Simulation summary

Calculations on AgNiCo3O8 in R-3m with r²SCAN yield a density of 5.26 g/cm³, an energy above competing phases of 35 meV/atom and a cohesive energy of 4.41 eV/atom. With r²SCAN, we obtain for V3C in No. 182 a formation energy of -0.3 eV/atom. Calculations on the (310) facet of Ta4Ba3O12 in No. 229 with r²SCAN yield a surface energy of 1.3 J/m2. Calculations on Mn2AsO6P in No. 62 with r2SCAN+U yield a net magnetic moment of 0.0 μB/atom. Calculations on dolomite-type SrSnB2O6 with HSE yield a calculated band gap of 5.8 eV. With HSE, we obtain for V2TiO4 in No. 12 a calculated band gap of 1.3 eV. With linear response in r2SCAN, we obtain for TiN an electron-phonon coupling λ in r2SCAN of 0.75. Calculations on Cr2Mg3S6 in No. 163 with r²SCAN yield a largest atomic moment of 2.75 μB, a magnetisation of 0.00 T and a lead of parallel spins over the best other order of -2.7 meV per magnetic atom.